LaGa2 (P6/mmm) / r2SCAN / Re εr at 633 nm wavelength 3.4 / dielectric loss factor ε″ at 633 nm wavelength 14
Y6Cu5Ga (Cmmm) / r2SCAN / Y 4d orbital occupancy per atom 2.2 / centroid of the occupied Y 4d PDOS (EF = 0) -2.05 eV / Cu 3d orbital occupancy per atom 9.7 / centroid of the occupied Cu 3d PDOS (EF = 0) -3.17 eV / Ga 4s orbital occupancy per atom 1.2 / centroid of the occupied Ga 4s PDOS (EF = 0) -6.49 eV
TiPd₄Zn₂Ga (P4/mmm) / r2SCAN / elastic shear modulus 40.1 GPa / modulus of elasticity 111 GPa / negative ratio of transverse to axial strain 0.39 / D_calc 9.68 g/cc / bulk modulus 165 GPa / Ranganathan–Ostoja-Starzewski anisotropy index 5.1
C₃₂H₃₂CuN₂O₁₀ (P-1) / r²SCAN+rVV10 / mean atomic volume 9.2 Å3/atom